Computed values

| formula | symmetry | functional | result |
|---|---|---|---|
| LaRhAgSn2 | P4/nmm | r2SCAN | ⟨V_Bader⟩(La) 23.7 Å^3; ⟨V_Bader⟩(Rh) 23.1 Å^3; ⟨V_Bader⟩(Ag) 22.6 Å^3; ⟨V_Bader⟩(Sn) 23.3 Å^3 |
| Y2Cu4InGe3 | P-4m2, No. 115 | r2SCAN | ⟨V_Bader⟩(Y) 16.0 Å^3; ⟨V_Bader⟩(Cu) 15.4 Å^3; ⟨V_Bader⟩(In) 19.9 Å^3; ⟨V_Bader⟩(Ge) 20.3 Å^3 |
| Cs2PaI2Br4 | C2/m, No. 12 | r2SCAN+rVV10 | ⟨V_Bader⟩(Cs) 39.8 Å^3; ⟨V_Bader⟩(Pa) 21.1 Å^3; ⟨V_Bader⟩(I) 50.3 Å^3; ⟨V_Bader⟩(Br) 40.0 Å^3 |
| ThRhSiH | P4/nmm, No. 129 | r2SCAN | ⟨V_Bader⟩(Th) 21.2 Å^3; ⟨V_Bader⟩(Rh) 17.9 Å^3; ⟨V_Bader⟩(Si) 16.5 Å^3; ⟨V_Bader⟩(H) 7.4 Å^3 |
| SrCaMgSbAs | Cmc21, No. 36 | r2SCAN+rVV10 | ⟨V_Bader⟩(Sr) 21.9 Å^3; ⟨V_Bader⟩(Ca) 15.1 Å^3; ⟨V_Bader⟩(Mg) 7.4 Å^3; ⟨V_Bader⟩(Sb) 52.4 Å^3; ⟨V_Bader⟩(As) 49.3 Å^3 |
| Sr3Ir2H12 | P-3m1, No. 164 | r2SCAN | ⟨V_Bader⟩(Sr) 18.6 Å^3; ⟨V_Bader⟩(Ir) 20.3 Å^3; ⟨V_Bader⟩(H) 8.5 Å^3 |
| Cs2Ac2PuO6 | C2/m, No. 12 | r2SCAN+U | ⟨V_Bader⟩(Cs) 35.7 Å^3; ⟨V_Bader⟩(Ac) 23.4 Å^3; ⟨V_Bader⟩(Pu) 17.1 Å^3; ⟨V_Bader⟩(O) 18.1 Å^3 |
| Ca2Pd4CuSb3 | P-4m2, No. 115 | r2SCAN | ⟨V_Bader⟩(Ca) 14.8 Å^3; ⟨V_Bader⟩(Pd) 22.3 Å^3; ⟨V_Bader⟩(Cu) 16.0 Å^3; ⟨V_Bader⟩(Sb) 25.5 Å^3 |